DFT results

DFT-PBEsol run on B2NP (space group R3m, no. 160), uniaxial [0001] strain of +2.4% finished: E_strained − E_unstrained = 8.665 meV per atom, uniaxial stress σ (positive in tension) = 13.22 GPa
MACE-MPA-0 (machine-learned potential) run on YSc4In3N8 (space group Pm, no. 6), biaxially strained by +2% in the (001) plane, cell otherwise fixed finished: E_strained − E_unstrained = 12.47 meV per atom, mean in-plane stress σ∥ (positive = tensile) = 7.637 GPa
MACE-MPA-0 (machine-learned potential) run on AuCuMn2Sb2 (space group Cm, no. 8), uniaxial [001] strain of +1%, laterally clamped finished: E_strained − E_unstrained = 0.595 meV per atom, uniaxial stress σ (positive in tension) = 0.910 GPa
DFT (LDA) run on Ge2SbPO (space group Cm, no. 8), -2.25% (100) biaxial strain finished: E_strained − E_unstrained = 9.179 meV per atom, mean in-plane stress σ∥ (positive = tensile) = -3.270 GPa